DFT results

Formula & Space group & System & Theory & Remark & Result \\
\hline
ordered Hf$_{0.5}$Zr$_{0.5}$O$_{2}$ & Pc & Sr–C complex ($\mathrm{Sr_{Hf}}$–$\mathrm{C_{O}}$), polar orthorhombic phase, Hf and Zr in alternate (001) planes, charge -1, spin 1/2, on the O site with 2 Hf and 1 Zr at a mean 2.11 Å, about C1 symmetry, nucleus: O with 2 Zr at 2.05 to 2.18 Å and 1 Hf at 2.12 Å, 2.83 Å from the atom with the most spin & HSE06 & - & Fermi contact hyperfine coupling a$_{iso}$ of ¹⁷O -12.9 MHz; anisotropic ¹⁷O hyperfine coupling constant b (A∥ = a + 2b) -3.64 MHz; ¹⁷O quadrupolar coupling constant C$_{Q}$ 2.03 MHz; η$_{EFG}$ 0.29; local spin population from Voronoi analysis 0.026 electrons; s-orbital spin population in the atom's PAW sphere 0.002 electrons \\
HfSiO$_{4}$ & I4$_{1}$/amd & vacancy–P complex ($\mathrm{V_{Hf}}$–$\mathrm{P_{Si}}$), charge 0, spin 1/2, about C1 symmetry, nucleus: O with 1 Si at 1.70 Å and 1 Hf at 2.36 Å, with the most spin & DD-PBE0 on HSE06 geometries & this charge is never the stable one & Fermi contact hyperfine coupling a$_{iso}$ of ¹⁷O -41.1 MHz; anisotropic ¹⁷O hyperfine coupling constant b (A∥ = a + 2b) -132 MHz; ¹⁷O quadrupolar coupling constant C$_{Q}$ -15.0 MHz; local spin population from Voronoi analysis 0.897 electrons \\
MgO & - & Ti–Al complex ($\mathrm{Ti_{Mg}}$–$\mathrm{Al_{Mg}}$), charge +1, spin 1, about C2v symmetry, nucleus: O with 5 Mg at 2.08 to 2.12 Å and 1 Ti at 2.14 Å, 2.14 Å from the atom with the most spin, mean of 2 alike & HSE06 & - & Fermi contact hyperfine coupling a$_{iso}$ of ¹⁷O 0.12 MHz; anisotropic ¹⁷O hyperfine coupling constant b (A∥ = a + 2b) -1.83 MHz; local spin population from Voronoi analysis 0.034 electrons; N$_{p}$↑ − N$_{p}$↓ in the atom's PAW sphere 0.006 electrons \\
rutile TiO$_{2}$ & - & vacancy–Mg complex ($\mathrm{V_{O}}$–$\mathrm{Mg_{Ti}}$), charge -1, spin 1/2, about C1 symmetry, nucleus: O with 3 Ti at 1.88 to 2.04 Å, 2.04 Å from the atom with the most spin, mean of 2 alike & r2SCAN on HSE06 geometries & in a test radical the isotropic part was over 25% off the all-electron value & Fermi contact hyperfine coupling a$_{iso}$ of ¹⁷O 3.12 MHz; anisotropic ¹⁷O hyperfine coupling constant b (A∥ = a + 2b) -1.72 MHz \\